First-principles data

DFT-r2SCAN gives Ta5Mn (Cmmm) a mean atomic volume of 17.2 A^3/atom.
DFT-r2SCAN predicts that ScRuIn2 (Cmcm) has a volume-normalized absorption cross section of a small nanosphere in water (400–700 nm) of 11 μm²/μm³ and a volume-normalized absorption cross section of a small nanosphere in water (700–1350 nm) of 4.6 μm²/μm³.
r2SCAN+rVV10 predicts that La4IrTeSe2 (P2/m) has a formation enthalpy of -1.75 eV/atom.
r2SCAN+U+rVV10 predicts that Cs2CrCl5 (P4/mmm) has a Cs 5p electron count per atom (filled states) of 6.0, a barycentre of the filled part of the Cs 5p band referenced to the valence band edge Ev of -5.95 eV, a Cr 3d electron count per atom (filled states) of 4.4, a barycentre of the filled part of the Cr 3d band referenced to the valence band edge Ev of -2.05 eV, a Cl 3p electron count per atom (filled states) of 5.6 and a barycentre of the filled part of the Cl 3p band referenced to the valence band edge Ev of -1.40 eV.
DFT-HSE06 gives DyHoCF2 (P3m1) (remark: 4f levels left out) a calculated Eg^dir of 2.09 eV.
DFT-r2SCAN gives CaNi3Ge2 (P63/mmc) a ⟨V_Bader⟩(Ca) of 13.9 Å^3, a ⟨V_Bader⟩(Ni) of 13.5 Å^3 and a ⟨V_Bader⟩(Ge) of 19.3 Å^3.
DFT-r2SCAN predicts that AgInGeS4 (I-4) has a r2SCAN band gap without spin-orbit coupling of 2.06 eV.
DFT-r2SCAN gives Cr5Te6Se2 (C2/m) a net spin moment of 1.12 Bohr magnetons per atom.
DFT-r2SCAN gives Y5Rh4Pd (P4/mmm) an average Bader charge of Y of 1.62 e, an average Bader charge of Rh of -1.65 e and an average Bader charge of Pd of -1.50 e.
DFT-r2SCAN predicts that La6Si7Br3 (Pmmn) has a La 5d electron count per atom (filled states) of 2.1, a band center ε_5d − EF of occupied La states of -2.76 eV, a La 4f electron count per atom (filled states) of 0.2, a band center ε_4f − EF of occupied La states of -2.12 eV, a Si 3p electron count per atom (filled states) of 2.8 and a band center ε_3p − EF of occupied Si states of -3.01 eV.
r2SCAN+rVV10 gives CsKNpS3 (C2/c) an effective electron mass at 8° to the c direction of 4.0 mₑ, an effective mass of electrons along the crystallographic b axis of 27 mₑ and an effective electron mass at 8° to the a* axis of 28 mₑ.
DFT-r2SCAN predicts that Ag5Pb2O6 (P-31m) has an ε2^inter(3 eV) of 4.8 and an ε2^inter(5 eV) of 5.0.
r2SCAN+rVV10 predicts that C10H18BF3NO3PS (P-1) has an electron density-of-states effective mass of 9.7 mₑ, a CB effective density of states at 300 K of 7.6e+20 cm⁻³, a splitting between the lowest and second-lowest conduction bands of 0.01 eV, a mh* (DOS) of 16 mₑ, a VB effective density of states at 300 K of 1.6e+21 cm⁻³ and a ΔE(VB1–VB2) of 0.41 eV.
r2SCAN+U shifted to the HSE06 gap gives Sr3Hf2VO9 (C2/m) a calculated onset–gap separation (E_onset − E_gap) of 1.57 eV, a threshold energy for direct absorption of 10 per micrometer of 4.64 eV, an absorption coefficient at 589 nm from direct transitions of 0.00 per μm and an ideal solar cell efficiency for a 0.5 μm thick absorber with direct absorption only of 0.5 %.
r2SCAN+U gives Pb2VOF6 (C2/c) a calculated Eg^dir of 2.26 eV and a calculated energy gap including spin-orbit interaction of 2.19 eV.
DFT-r2SCAN predicts that MnPdAuIn (F-43m) has a volume scaling exponent of the magnetic moment of 0.26 and a bulk modulus −V(∂P/∂V) of 127 GPa.
DFT-r2SCAN predicts that YbIn2P2 (R-3m) has an ε2^inter(3 eV) of 11 and an ε2^inter(5 eV) of 12.
r2SCAN+rVV10 predicts that Ba2Ag4Sb3As (P-4m2) has a reflectance dip wavelength of 660 nm and a R at the reflectance dip of 28 %.
DFT-r2SCAN predicts that Zn7Ga (I4/mmm) has a Zn 3d electron count per atom (filled states) of 10, a band center ε_3d − EF of occupied Zn states of -7.89 eV, a Ga 4s electron count per atom (filled states) of 1.7, a band center ε_4s − EF of occupied Ga states of -6.59 eV, a Ga 4p electron count per atom (filled states) of 3.4 and a band center ε_4p − EF of occupied Ga states of -4.06 eV.
DFT-r2SCAN predicts that Hf2Ni6Ga (P-3m1) has a worst-axis ρ0λ of 19.0 ×10⁻¹⁶ Ω m².
DFT-r2SCAN predicts that CuO (P42/mmc) has a B0 of 167 GPa.
DFT-r2SCAN predicts that Zr5VFe4 (P4/mmm) has a DOS(EF) of 0.47 per eV per atom.
DFT-HSE06 predicts that Cs3KTc2O8 (C2/m) has a largest sphere-integrated Tc moment magnitude of 0.42 μB.
DFT-HSE06 predicts that Sc2OI3 (C2/m) has a calculated energy gap of 0.84 eV.